Computed values

When a (0 0 1)-oriented TlCl surface in Fm-3m, #225 (12.7 Å thick film) is calculated with HSE, the mean nearest-neighbour distance is 2.996 Å, the distance between the top and bottom atomic planes of the slab is 9.830 Å and the minimum distance between any two atoms is 2.991 Å. When a (1 0 0)-oriented ErCrO3 surface in Pnma, #62 (5.5 Å thick film) is calculated with GGA-PBEsol, the mean nearest-neighbour distance is 1.932 Å, the distance between the top and bottom atomic planes of the slab is 4.613 Å and the minimum distance between any two atoms is 1.830 Å.